First-principles data

formula, space group, functional, result
monoclinic CoNiO2, P2/m, LDA, volume 8.5 Å³ per atom
monoclinic GeIrPd3Si3, Pm, SevenNet-0 (machine-learned potential), lowest optical phonon at the zone centre (negative if imaginary) 62.37 cm⁻¹